Within PBEsol, cubic ordered GaAs0.75P0.25 (P-43m) is found to have a shear modulus (Hill average) of 45.53 GPa, a Young's modulus (Hill average) of 113.1 GPa, a highest zone-centre vibration of the computed cell of 336.5 cm⁻¹, an energy of mixing from GaAs and GaP in the F-43m structure of 6.051 meV/atom, a Poisson's ratio (Hill average) of 0.242 and a Vickers hardness (empirical estimate) of 6.876 GPa.